First-principles data

With r2SCAN meta-GGA, we obtain for Ba$_2$MgO$_6$Ta [Fm$\bar{3}$m] a formation energy of -3.0 eV/atom.
Calculations on As$_2$KPZn$_4$ [P4/mmm] with r2SCAN meta-GGA yield a formation energy of -0.4 eV/atom.